Calculated properties

DFT (LDA) run on hexagonal Cr2SbTe2 (space group P63/mmc) (remark: doubtful: it includes the strain energy of another functional's geometry) finished: formation energy per atom = 0.1 eV atom⁻¹
PET-OMat-S (machine-learned potential) run on orthorhombic NbCl5 (space group Immm) (remark: doubtful: it includes the strain energy of another functional's geometry) finished: formation energy per atom = -1.0 eV atom⁻¹ [experiment: NbCl5 (C2/m): formation enthalpy -798 kJ/mol]